Computed values

A lithium atom occupying a zinc lattice site (Li_Zn) in ZnInGaO4 [R3m] (ordered model, q = -1, n_def = 1×10²⁰ cm⁻³, without phonon-carrier scattering) was studied in PBEsol (partly with r²SCAN force constants) + T-matrix and Boltzmann transport (remark: the same calculation in r2SCAN missed its lab check on dopants that give free carriers; the real, disordered material conducts heat much less well), where its average mass-only phonon-defect scattering rate at 1.5 THz equals 0.39 ns⁻¹.